Calculations on a near-interface C dangling bond (3 × Si back bonds) with NH2 added, SiO2 on polar 4H-SiC faces (1.0 Å inside 4H-SiC from interface 2, SiO2/4H-SiC on the (000-1) C face) with HSE06 hybrid DFT (remark: one site in one model; a lower structure may be missing; its depth differs with its charge; this method missed its lab check) yield a +1/0 trap level above the valence band edge of 4H-SiC of 0.60 eV. Calculations on V_Si near the interface of Al2O3 on the 4H polytype of SiC, (0001) face (1.4 Å deep in 4H-SiC from interface 2, Al2O3 on the (000-1) C face, 4-fold C-coordinated site) with HISS (remark: one site in one model; a metastable level in HSE06; the defect moves or rebonds away from this site; the same calculation in HSE06 missed its lab check) yield a +1/0 trap level above the valence band edge of 4H-SiC of 3.09 eV.